According to r2SCAN+D3(BJ), a neutral Te-on-Sn antisite defect (Te_Sn) in SnTe2 in P-3m1, trigonal (27-atom supercell) (remark: doubtful: the cell, or its vacuum, may be too small for this result) has a mean radial shift ⟨Δr⟩ of the defect's first neighbours (negative if inward) of 0.140 angstrom and a maximum displacement of a host atom from its unrelaxed position of 0.257 angstrom.

At the r2SCAN meta-GGA level, a neutral Ru vacancy defect (v_Ru) in RuZr4 in I4/m, tetragonal (25-atom supercell) shows a mean radial shift ⟨Δr⟩ of the defect's first neighbours (negative if inward) of -0.081 angstrom and a maximum displacement of a host atom from its unrelaxed position of 0.092 angstrom.

At the r2SCAN meta-GGA level, a neutral Pt vacancy defect (v_Pt) in Pd4Pt2B in Fddd, orthorhombic (28-atom supercell) shows a mean radial shift ⟨Δr⟩ of the defect's first neighbours (negative if inward) of 0.030 angstrom and a maximum displacement of a host atom from its unrelaxed position of 0.065 angstrom.

At the r2SCAN meta-GGA level, a neutral Al-on-La antisite in La2Rh4AlGe3 in P-4m2 (40-atom cell) shows a mean radial shift ⟨Δr⟩ of the defect's first neighbours (negative if inward) of -0.046 angstrom and a maximum displacement of a host atom from its unrelaxed position of 0.268 angstrom.

According to r2SCAN meta-GGA, a neutral In-on-Pd antisite defect (In_Pd) (site 1 of 4) in In2CuPd9 in P4/mmm, tetragonal (24-atom supercell) has a mean radial shift ⟨Δr⟩ of the defect's first neighbours (negative if inward) of 0.008 angstrom and a maximum displacement of a host atom from its unrelaxed position of 0.029 angstrom.

At the r2SCAN+D3(BJ) level, a neutral Sb-on-Te antisite defect (Sb_Te) (site 2 of 3) in SbGaTe3 in P-1, triclinic (30-atom supercell) shows a mean radial shift ⟨Δr⟩ of the defect's first neighbours (negative if inward) of -0.038 angstrom and a maximum displacement of a host atom from its unrelaxed position of 0.221 angstrom.

According to r2SCAN meta-GGA, a neutral Ta vacancy defect (v_Ta) (site 1 of 3) in Nb3Ta3AsP5 in Cm, monoclinic (36-atom supercell) has a mean radial shift ⟨Δr⟩ of the defect's first neighbours (negative if inward) of -0.042 angstrom and a maximum displacement of a host atom from its unrelaxed position of 0.088 angstrom.

According to r2SCAN meta-GGA, a neutral Si vacancy defect (v_Si) in ZnCaSi in P6_3/mmc, hexagonal (24-atom supercell) has a mean radial shift ⟨Δr⟩ of the defect's first neighbours (negative if inward) of 0.040 angstrom and a maximum displacement of a host atom from its unrelaxed position of 0.044 angstrom.

At the r2SCAN meta-GGA level, a neutral Fe vacancy in FeGa4 in Im-3m (25-atom cell) shows a mean radial shift ⟨Δr⟩ of the defect's first neighbours (negative if inward) of -0.090 angstrom and a maximum displacement of a host atom from its unrelaxed position of 0.092 angstrom.

At the r2SCAN meta-GGA level, a neutral Si vacancy defect (v_Si) (site 1 of 2) in AgLa2Si3 in Fmmm, orthorhombic (24-atom supercell) shows a mean radial shift ⟨Δr⟩ of the defect's first neighbours (negative if inward) of -0.053 angstrom and a maximum displacement of a host atom from its unrelaxed position of 0.084 angstrom.

According to r2SCAN meta-GGA, a neutral C-on-Si antisite defect (C_Si) in Ti2CSi MAX phase (32-atom supercell) has a mean radial shift ⟨Δr⟩ of the defect's first neighbours (negative if inward) of -0.001 angstrom and a maximum displacement of a host atom from its unrelaxed position of 0.102 angstrom.

According to r2SCAN meta-GGA, a neutral Si vacancy in Sn2Ge5Si in Cm (32-atom cell) has a mean radial shift ⟨Δr⟩ of the defect's first neighbours (negative if inward) of -0.390 angstrom and a maximum displacement of a host atom from its unrelaxed position of 0.581 angstrom.

According to r2SCAN meta-GGA, a neutral Zn vacancy (10-fold site) in SrAg9Zn3 in C2/m (26-atom cell) has a mean radial shift ⟨Δr⟩ of the defect's first neighbours (negative if inward) of -0.037 angstrom and a maximum displacement of a host atom from its unrelaxed position of 0.073 angstrom.

According to r2SCAN+rVV10, a neutral Se-on-Mo antisite defect (Se_Mo) (site 2 of 2) in SnMo2Se6 in Cm, monoclinic (27-atom supercell) has a mean radial shift ⟨Δr⟩ of the defect's first neighbours (negative if inward) of 0.117 angstrom and a maximum displacement of a host atom from its unrelaxed position of 0.541 angstrom.

According to r2SCAN meta-GGA, a neutral Sr vacancy defect (v_Sr) (6-fold site) in NiSr4O6 in R-3c, rhombohedral (44-atom supercell) has a mean radial shift ⟨Δr⟩ of the defect's first neighbours (negative if inward) of 0.011 angstrom and a maximum displacement of a host atom from its unrelaxed position of 0.131 angstrom.

At the r2SCAN meta-GGA level, a neutral N vacancy defect (v_N) (site 5 of 5) in WNb6C2N5 in P1, triclinic (28-atom supercell) shows a mean radial shift ⟨Δr⟩ of the defect's first neighbours (negative if inward) of 0.021 angstrom and a maximum displacement of a host atom from its unrelaxed position of 0.030 angstrom.

At the r2SCAN meta-GGA level, a neutral Si vacancy defect (v_Si) (site 2 of 2) in ordered Ge0.5Si0.5O2 in Pmmm, orthorhombic (48-atom supercell) shows a mean radial shift ⟨Δr⟩ of the defect's first neighbours (negative if inward) of 0.152 angstrom and a maximum displacement of a host atom from its unrelaxed position of 0.187 angstrom.

According to r2SCAN meta-GGA, a neutral Co vacancy defect (v_Co) (site 1 of 4) in ordered Ta0.25Nb0.75Co2 in P3m1, trigonal (36-atom supercell) has a mean radial shift ⟨Δr⟩ of the defect's first neighbours (negative if inward) of -0.057 angstrom and a maximum displacement of a host atom from its unrelaxed position of 0.059 angstrom.

At the r2SCAN meta-GGA level, a neutral Fe vacancy defect (v_Fe) (8-fold site) in AlCoFe in P3m1, trigonal (36-atom supercell) shows a mean radial shift ⟨Δr⟩ of the defect's first neighbours (negative if inward) of -0.251 angstrom and a maximum displacement of a host atom from its unrelaxed position of 0.606 angstrom.

According to r2SCAN meta-GGA, a neutral H vacancy (next to 6 Rb) in Rb3KH4 in Pm-3m (32-atom cell) has a mean radial shift ⟨Δr⟩ of the defect's first neighbours (negative if inward) of 0.092 angstrom and a maximum displacement of a host atom from its unrelaxed position of 0.092 angstrom.

According to r2SCAN meta-GGA, a neutral Sn vacancy defect (v_Sn) (2-fold site) in Sn3FeCa in I4mm, tetragonal (25-atom supercell) has a mean radial shift ⟨Δr⟩ of the defect's first neighbours (negative if inward) of -1.338 angstrom and a maximum displacement of a host atom from its unrelaxed position of 1.349 angstrom.

According to r2SCAN meta-GGA, a neutral In vacancy (12-fold site) in Y3NiIn5 in P31m (27-atom cell) has a mean radial shift ⟨Δr⟩ of the defect's first neighbours (negative if inward) of -0.030 angstrom and a maximum displacement of a host atom from its unrelaxed position of 0.169 angstrom.

According to r2SCAN meta-GGA, a neutral Pt vacancy defect (v_Pt) (site 5 of 5) in Sn3GaPt12 in P4/mmm, tetragonal (32-atom supercell) has a mean radial shift ⟨Δr⟩ of the defect's first neighbours (negative if inward) of -0.032 angstrom and a maximum displacement of a host atom from its unrelaxed position of 0.149 angstrom.

At the r2SCAN meta-GGA level, a neutral Ag vacancy (12-fold site) in MgAg5Zn in P4/mmm (28-atom cell) shows a mean radial shift ⟨Δr⟩ of the defect's first neighbours (negative if inward) of -0.040 angstrom and a maximum displacement of a host atom from its unrelaxed position of 0.134 angstrom.

At the r2SCAN meta-GGA level, a neutral In vacancy defect (v_In) (site 3 of 5) in AlIn5N5As in P1, triclinic (24-atom supercell) shows a mean radial shift ⟨Δr⟩ of the defect's first neighbours (negative if inward) of 0.215 angstrom and a maximum displacement of a host atom from its unrelaxed position of 0.337 angstrom.

According to r2SCAN meta-GGA, a neutral Rh vacancy defect (v_Rh) (next to 12 Rh) in Rh4Fe in I4/mmm, tetragonal (25-atom supercell) (remark: not the ground state) has a mean radial shift ⟨Δr⟩ of the defect's first neighbours (negative if inward) of -0.032 angstrom and a maximum displacement of a host atom from its unrelaxed position of 0.051 angstrom.

According to r2SCAN meta-GGA, a neutral K vacancy defect (v_K) in NbK3SeTe3 in R3m, rhombohedral (32-atom supercell) has a mean radial shift ⟨Δr⟩ of the defect's first neighbours (negative if inward) of 0.003 angstrom and a maximum displacement of a host atom from its unrelaxed position of 0.340 angstrom.

At the r2SCAN meta-GGA level, a neutral Sc-on-Rh antisite defect (Sc_Rh) in Rh2ScSi in I4/mmm, tetragonal (32-atom supercell) shows a mean radial shift ⟨Δr⟩ of the defect's first neighbours (negative if inward) of 0.063 angstrom and a maximum displacement of a host atom from its unrelaxed position of 0.183 angstrom.

According to r2SCAN meta-GGA, a neutral Mg vacancy (next to 12 Mg) in Mg14YSn in P-6m2 (32-atom cell) has a mean radial shift ⟨Δr⟩ of the defect's first neighbours (negative if inward) of -0.024 angstrom and a maximum displacement of a host atom from its unrelaxed position of 0.091 angstrom.

At the r2SCAN meta-GGA level, a neutral Sn-on-Pd antisite defect (Sn_Pd) in SnPd6Ba2P in R-3m, rhombohedral (30-atom supercell) shows a mean radial shift ⟨Δr⟩ of the defect's first neighbours (negative if inward) of 0.382 angstrom and a maximum displacement of a host atom from its unrelaxed position of 0.445 angstrom.

According to r2SCAN+rVV10, a neutral Pb-on-Bi antisite defect (Pb_Bi) in Bi2PbS4 in R-3m, rhombohedral (28-atom supercell) has a mean radial shift ⟨Δr⟩ of the defect's first neighbours (negative if inward) of 0.067 angstrom and a maximum displacement of a host atom from its unrelaxed position of 0.084 angstrom.

At the DFT (PBEsol) level, a neutral Zr-on-Zn antisite in Zr5Zn2Sn in Fmmm (32-atom cell) shows a mean radial shift ⟨Δr⟩ of the defect's first neighbours (negative if inward) of 0.077 angstrom and a maximum displacement of a host atom from its unrelaxed position of 0.255 angstrom.